We ran HSE06 on r²SCAN geometries on an O atom (neighbours Zn at 2.00 Å (which has 4 O), Zn at 2.04 Å (4 O), In at 2.14 Å (5 O), In at 2.20 Å (4 O); 3.53 Å from the defect) at an O vacancy holding one H (charge 0; as H on metal; the missing O was bonded to 3 In and 1 Zn; nearest metals In at 1.8 Å, Zn at 2.2 Å, In at 2.5 Å, In at 2.7 Å and In at 2.8 Å) in InGaZnO₄ in a low-density amorphous state at 5.53 g/cm³ (remark: not checked against measurements; a learned potential made the glass; it may ionize in a larger cell; this form is never the stable one in HSE06) and found that its isotropic ¹⁷O hyperfine coupling is -92.0 MHz, its principal ¹⁷O hyperfine value (smallest in size) is -78.0 MHz, its principal ¹⁷O hyperfine value (middle in size) is -78.0 MHz and its principal ¹⁷O hyperfine value (largest in size) is -121 MHz.